Calculated properties

| compound | symmetry | theory | remark | result |
|---|---|---|---|---|
| GaO3Sc | Pnma | PBEsol0 | - | calculated band gap 6.40 eV |
| GaN3Sc2 | P-3m1 | MACE-MPA-0 (machine-learned potential) | without LO-TO splitting | top optical phonon 620 cm-1 |